Simulation summary

According to r2SCAN+rVV10, C4H5N2SCl in Cmcm has a mean C Bader volume of 10.1 Å^3, a mean H Bader volume of 4.7 Å^3, a mean N Bader volume of 13.0 Å^3, a mean S Bader volume of 38.3 Å^3 and a mean Cl Bader volume of 34.0 Å^3. According to r²SCAN, YAgAs2 in Pnma has a mean Y Bader volume of 15.4 Å^3, a mean Ag Bader volume of 17.9 Å^3 and a mean As Bader volume of 24.7 Å^3. At the r2SCAN+rVV10 level, Fr2LiCmBr6 in Fm-3m, no. 225 shows a mean Fr Bader volume of 42.9 Å^3, a mean Li Bader volume of 3.9 Å^3, a Bader basin volume averaged over Cm sites of 19.6 Å^3 and a mean Br Bader volume of 39.0 Å^3. At the r2SCAN+rVV10 level, C9H18F3O3STe2 in P-1, no. 2 shows a mean C Bader volume of 8.5 Å^3, a mean H Bader volume of 6.7 Å^3, a mean O Bader volume of 18.6 Å^3, a mean Te Bader volume of 31.8 Å^3, a mean S Bader volume of 4.9 Å^3 and a mean F Bader volume of 15.1 Å^3.